Crystal  System  Method  Remark  Decades of uptake selectivity, TiN(100) over Si3N4, at 150 °C  Decades of uptake selectivity, TiN(100) over Si3N4, at 250 °C  Decades of uptake selectivity, TiN(100) over Si3N4, at 350 °C
bare TiN(100) versus amorphous Si3N4 with 4.3 NH2 and 4.3 NH per nm²  initial uptake of tricarbonyl(trimethylenemethane)ruthenium after the inhibitor acetylacetone (enol) (100 Pa; a full layer wherever it stays), precursor at 10 Pa  transition-state theory on optB88-vdW//r2SCAN+rVV10 (no better than guessing on published processes)  r2SCAN+rVV10 missed its lab check on sticking probabilities; first steps on ideal surfaces, not a film's selectivity; one patch of a glass that a learned potential made; the slab has a lower form; this approach missed its lab check on selectivity; uptake on TiN(100) may be too low  -20.4  -16.9  -14.6